{"formula": "an O vacancy with added N near the interface of amorphous SiO2 on amorphous InGaZnO4", "case": "6.3 Å into the amorphous InGaZnO4 from interface 2", "xc": "HISS", "remark": "one site in one model; includes a wider rearrangement of the stack; an unsure charge correction; its depth differs with its charge; the same calculation in HSE06 missed its lab check", "Et − Ev (+5/+4), a-InGaZnO4 [eV]": 1.98, "Et − Ev (+4/+3), a-InGaZnO4 [eV]": 2.46}